Calculated properties

wurtzite gallium nitride in P63mc, No. 186, Cu_Ga defect, charge 0, spin 1, about Cs symmetry, nucleus: Ga with 4 N at 1.91 to 1.95 Å, 3.22 Å from the atom with the most spin, mean of 2 alike; r²SCAN on HSE06 geometries; CQ(⁶⁹Ga): -6.52 MHz; spin density integrated over the atom's Voronoi cell: -0.002 electrons